HfNbTi2Si4 (space group Pmmm) (+2% biaxial strain in the (001) plane, other dimensions held) was studied in GGA-PBEsol, where its nearest-neighbor distance averaged over all atoms equals 2.618 angstrom, its smallest first-neighbour distance of silicon equals 2.583 angstrom and its d_max from Si to its first coordination shell equals 3.007 angstrom. Within PET-OMAD-S+D3(BJ) (machine-learned potential), rhombohedral ScSbSe2Te (space group R3m) is found to have a formation enthalpy of -0.82 eV per atom. trigonal GaAlBP3 (space group P3m1) was studied in DFT-LDA (remark: doubtful), where its electron effective mass m* equals 0.41 m_0. delta-TiN (ε_[111] = +0.75%, uniaxial) was studied in GGA-PBEsol (remark: without LO-TO splitting), where its top zone-centre optical mode equals 533 1/cm.